Simulation summary

r²SCAN run on YAlCO in R-3m, (11-20) surface, 8.6 Å film finished: electron affinity χ = 2.29 eV
PBEsol run on BaS3 in Aea2, (100) surface, 10.3 Å film finished: electron affinity χ = 3.26 eV
WC run on TaCoCuAl (110) in No. 216, thickness t = 4.2 Å finished: electron affinity χ = 4.32 eV
HISS run on Sn2Si5 (001) in No. 12, film thickness: 9.2 Å, termination: H finished: electron affinity χ = 3.68 eV
r²SCAN run on NiCuC4N4, neutral carbon on the nitrogen site (C_N) in a sheet, 20-site supercell finished: electron affinity χ = 5.97 eV
HSE06 run on AgBiSF2 in Cmcm, (100) surface, 5.7 Å film finished: electron affinity χ = 3.57 eV
PBEsol+U run on strontium metavanadate (001) in No. 15, thickness t = 11.2 Å finished: electron affinity χ = 3.41 eV
HSEsol run on SrAlSiH (11-20) in No. 156, thickness t = 16.8 Å finished: electron affinity χ = 3.23 eV
MGGAC run on BeP2 in P41212, (001) surface, 8.5 Å film finished: electron affinity χ = 4.07 eV
HSE06 run on In2BiTe in Cmcm, (001) surface, 12.4 Å film finished: electron affinity χ = 3.98 eV
HSE06 run on BaLaCuS3 in P21/m, (010) surface, 4.1 Å film finished: electron affinity χ = 2.19 eV
HSE12 run on ordered In0.2Al0.8As0.6Sb0.4 (010) in No. 8, thickness t = 4.2 Å finished: electron affinity χ = 3.40 eV
PBEsol run on PbMn2Cl6 (10-11) in No. 162, thickness t = 12.4 Å finished: electron affinity χ = 4.25 eV
r²SCAN+rVV10 run on In3Ga3SSe5 in No. 8, nanosheet, 1L (remark: doubtful) finished: electron affinity χ = 4.07 eV
HSE06 run on ordered Mg0.5Cd0.5S (010) in No. 33, thickness t = 8.1 Å finished: electron affinity χ = 3.39 eV
HSE06 run on tin telluride in No. 62, nanosheet, 2L finished: electron affinity χ = 3.47 eV; vs expt.: SnTe (Fm-3m): electron affinity = 4.2 eV (8e+20 carriers per cm³, from Al-Al2O3-SnTe junction, tunnelling)
LDA run on ScSiSe3, nanosheet finished: electron affinity χ = 5.18 eV
HSE06 run on AgTeI in C2/m, (100) surface, 10.9 Å film finished: electron affinity χ = 4.89 eV
r²SCAN run on B-tantalum pentoxide (001), thickness t = 5.4 Å finished: electron affinity χ = 4.66 eV; vs expt.: Ta2O5 (phase not stated): electron affinity = 3.3 eV
HSE06 run on CdCo2F6 (11-20) in No. 162, thickness t = 10.3 Å finished: electron affinity χ = 3.90 eV
LDA run on RbKCdO2 (100) in No. 107, thickness t = 8.0 Å finished: electron affinity χ = 1.53 eV
WC run on ordered Si0.5Ge0.5 (010) in No. 8, film thickness: 3.9 Å, termination: H finished: electron affinity χ = 2.80 eV
HISS run on thortveitite-type Ca2As2O7 in C2/m, (110) surface, 11.1 Å film (remark: doubtful: the cells may differ in a second way, such as a distortion that only some of them made, so their differences needn't come from the stated change) finished: electron affinity χ = 1.84 eV
PBEsol+D3 run on PbCdSnS3 (11-20) in No. 156, thickness t = 8.1 Å finished: electron affinity χ = 3.43 eV
r²SCAN run on CoAsO4 in No. 12, nanosheet, 1L finished: electron affinity χ = 5.81 eV
HSE06+D3 run on cadmium bromide in No. 166, nanosheet, 2L finished: electron affinity χ = 3.76 eV
HISS run on ordered BeHg0.5Zn0.5Te2 (11-20) in No. 156, thickness t = 8.3 Å finished: electron affinity χ = 3.19 eV
r²SCAN+rVV10 run on ZnBi2O4 in C2/m, (010) surface, 5.1 Å film finished: electron affinity χ = 3.10 eV
TASK run on RbIn4I5 (110) in No. 87, thickness t = 7.7 Å finished: electron affinity χ = 1.72 eV
r²SCAN+D3(BJ) run on silicon diselenide in No. 115, nanosheet, 3L finished: electron affinity χ = 3.68 eV
rVV10 run on CrSeI in No. 59, nanosheet, 2L finished: electron affinity χ = 5.28 eV
r²SCAN+D3(BJ) run on indium(III) telluride in No. 1, nanosheet, 1L finished: electron affinity χ = 4.16 eV